{"formula": "monoclinic C₂H₅N₃S₃", "sg": "Cc", "xc": "HSE06+D3", "computed smallest direct gap [eV]": 2.744}
{"formula": "rhombohedral CaCdC₂O₆", "sg": "R3̄", "case": "at the lattice parameters of CaMgC₂O₆", "xc": "evGW0@r²SCAN", "computed smallest direct gap [eV]": 8.312}
{"formula": "monoclinic NaAgH₂S₂", "sg": "Pm", "xc": "DFT-PBEsol", "computed smallest direct gap [eV]": 1.577}
{"formula": "rhombohedral SbGaF₆", "sg": "R3̄", "xc": "AM05", "computed smallest direct gap [eV]": 4.120}
{"formula": "monoclinic Mg₃SnSi₂O₈", "sg": "C2/m", "case": "biaxially strained by +1% in the (100) plane", "xc": "GW (G0W0 from HSE06)", "computed smallest direct gap [eV]": 4.668}
{"formula": "tetragonal scandium indium aluminum nitride (ScInAl₂N₄)", "sg": "P4/mmm", "case": "at the lattice parameters of ScInGa₂N₄", "xc": "DFT (LDA)", "computed smallest direct gap [eV]": 1.655}
{"formula": "orthorhombic C₂N₂Se₃", "sg": "Pnma", "xc": "DFT (LDA)", "computed smallest direct gap [eV]": 1.786}
{"formula": "triclinic NaMnPO₅", "sg": "P1̄", "case": "[001], [010] shear strain component = +3%", "xc": "DFT-r2SCAN", "computed smallest direct gap [eV]": 1.153}
{"formula": "C9H8BrNO", "sg": "P-1", "case": "at 4 GPa", "xc": "r²SCAN0", "computed smallest direct gap [eV]": 4.831}
{"formula": "monoclinic C₃HClO₃", "sg": "P2₁/c", "xc": "GW (G0W0 from HSE06)", "computed smallest direct gap [eV]": 8.220}
{"formula": "Au4ZrS4", "sg": "I-42m", "xc": "DFT-HSE06", "computed smallest direct gap [eV]": 0.619}
{"formula": "orthorhombic N₃Cl (chlorine azide)", "sg": "Cmc2₁", "case": "at 2 GPa", "xc": "r²SCAN+D3(BJ)", "computed smallest direct gap [eV]": 2.292}
{"formula": "KYbBr3", "sg": "Pm-3m", "case": "-0.75% biaxial strain in the (111) plane", "xc": "DFT-HSE06", "remark": "4f levels left out", "computed smallest direct gap [eV]": 5.351, "hole mass (harmonic mean over directions) [m_e]": 1.321, "energy relative to the unstrained cell [meV/atom]": 0.394, "mean in-plane stress, positive in tension [GPa]": -0.229}
{"formula": "orthorhombic potassium lanthanum hafnium oxide (KLaHf₂O₆)", "sg": "Amm2", "case": "initial space group Cm", "xc": "LAK", "computed smallest direct gap [eV]": 4.563}
{"formula": "KRbSn2O3", "sg": "R-3m", "xc": "DFT-HSE06", "computed smallest direct gap [eV]": 1.772, "median energy of the optical transitions [eV]": 5.652}
{"formula": "monoclinic LuSbO₄", "sg": "P2₁/c", "case": "at the lattice parameters of LuBiO₄", "xc": "DFT-r2SCAN", "computed smallest direct gap [eV]": 2.527}